Calculated properties

CrFeIr6 [Pmma, No. 51] ((2,2) superlattice) was studied in DFT-PBEsol (remark: not the ground state), where its mean Fe–neighbor distance (12 nearest neighbors) equals 2.678 Å.